Computed values

Na3As-type Na3P, silicon on the phosphorus site, 1 out of 6; RPBE; energy of substitution: 2.20 eV